Simulation summary

## hafnium zirconate (Pc), pair made of fluorine incorporated on the oxygen sublattice and magnesium incorporated on the hafnium sublattice, polar orthorhombic phase, Hf and Zr in alternate (001) planes, charge 0, spin 1/2, on the O site with 1 Hf and 2 Zr at a mean 2.11 Å, about C1 symmetry, nucleus: F with 2 Zr at 2.11 to 2.25 Å and 1 Mg at 2.28 Å, part of the defect, 3.03 Å from the atom with the most spin
HSE06 results
remark: this charge is never the stable one; in a test radical the isotropic part was over 25% off the all-electron value
principal ¹⁹F hyperfine value (smallest in size): -5.28 MHz
principal ¹⁹F hyperfine value (middle in size): -5.35 MHz
principal ¹⁹F hyperfine value (largest in size): 7.55 MHz
core-polarization part of the isotropic ¹⁹F hyperfine coupling: -1.37 MHz

## bixbyite In2O3 (Ia-3), Zn on In's site next to interstitial F, charge -1, spin 1/2, on the In site with 6 O at a mean 2.18 Å, about C1 symmetry, nucleus: F with 2 In at 2.13 to 2.15 Å and 1 O at 2.34 Å, part of the defect, 2.34 Å from the atom with the most spin
HSE06 results
remark: in a test radical the isotropic part was over 25% off the all-electron value
principal ¹⁹F hyperfine value (smallest in size): 10.9 MHz
principal ¹⁹F hyperfine value (middle in size): 11.5 MHz
principal ¹⁹F hyperfine value (largest in size): 320 MHz
core-polarization part of the isotropic ¹⁹F hyperfine coupling: -69.6 MHz